1. wurtzite AlN in P63mc, Ga_Al-Vac_N associate, charge 0, spin 1/2, about C1 symmetry, nucleus: Al with 3 N at 1.88 to 1.91 Å, 3.09 Å from the atom with the most spin: DD-PBE0 on HSE06 geometries (remark: the isotropic part lacks core polarization) isotropic ²⁷Al hyperfine coupling a 113 MHz, axial ²⁷Al hyperfine coupling b (A∥ = a + 2b) 9.05 MHz